1. Hf2TaC3 (#139): MACE-MPA-0 (machine-learned potential) lowest Γ-point phonon frequency excluding acoustic modes (imaginary reported as negative) 129.4 cm-1
2. Co2PdNi (#47): EAM (force field) lowest Γ-point phonon frequency excluding acoustic modes (imaginary reported as negative) 114.9 cm-1
3. CaMgH4 (#11): PBE lowest Γ-point phonon frequency excluding acoustic modes (imaginary reported as negative) 106.1 cm-1
4. InAl2P2As (#156): PET-MAD-S 1.6 (machine-learned potential) lowest Γ-point phonon frequency excluding acoustic modes (imaginary reported as negative) 60.35 cm-1
5. InCu3O2 (#166): PBE lowest Γ-point phonon frequency excluding acoustic modes (imaginary reported as negative) 54.87 cm-1
6. MnCoB4 (#25): PET-OMat-S (machine-learned potential) lowest Γ-point phonon frequency excluding acoustic modes (imaginary reported as negative) 229.8 cm-1
7. TiWO5 (#31): PET-MAD-S 1.6 (machine-learned potential) lowest Γ-point phonon frequency excluding acoustic modes (imaginary reported as negative) 27.70 cm-1
8. AlInO3 (R3c): PBE lowest Γ-point phonon frequency excluding acoustic modes (imaginary reported as negative) 140.6 cm-1, average electronic part of the relative permittivity 4.227, isotropically averaged refractive index n(λ → ∞) 2.056, birefringence (ne − no) -0.066